Computed values

Si2GeSn (Pmm2), Ga substituting for Si (next to 2 Si and 2 Sn), under -2.4% of biaxial strain in the (001) plane ({001} on the underlying tetragonal axes), 1 in 16; LDA (remark: doubtful); substitution energy: 0.0 eV
SrAgAs (P63/mmc), (11-20) surface, 8.9 Å film; r²SCAN; electron affinity: 3.2 eV
rhombohedral In4NPAs2 (R3m), (11-20) surface plane, 4.1 Å thick layer; r²SCAN (remark: doubtful: it includes the strain energy of another functional's geometry); surface energy: 0.4 J/m²
NbPSe (Immm), (001) surface, 18.6 Å film; LDA; work function: 5.2 eV
SnSi2N4 (P21/m); rSCAN; hole mass (harmonic mean over directions): 1.290 m_e
MgTe (P63mc); PBEsol; volume: 33 Å³ per atom
In2Al3Sb5 (R3m), (11-20) surface, 6.7 Å film; PET-OMat-S (machine-learned potential); surface energy: 0.4 J/m²
trigonal CoCu (P-3m1); PBEsol; lattice constant a: 2.478 Å; lattice constant c: 8.174 Å; density: 9.358 g/cm³; mean distance to the nearest neighbour: 2.430 Å; shortest distance between two atoms: 2.382 Å
monoclinic RbAuI3 (C2/m), (100) surface plane, 11.7 Å thick layer; r²SCAN; ionization potential: 5.4 eV
tetragonal La6PbSn (P4/mmm), Ca_La center (next to 8 La, 2 Pb and 2 Sn), 16.7% Ca doping; LDA; density of states within about 0.4 eV of the Fermi level: 1.246 states/eV per atom
monoclinic Sc4In3N7 (Cm), V_Sc⁰ center (site 3 of 4), calculated in a cell of 42 atoms; PBEsol; mean outward shift of the defect site's first shell of neighbours: 0.158 Å; largest shift of a host atom: 0.173 Å
HfSi3O8 (C2/m), neutral Si vacancy (site 2 of 2), 24-atom cell, from the pure elements; PBE (remark: doubtful: it includes the strain energy of another functional's geometry); defect formation energy: 13.2 eV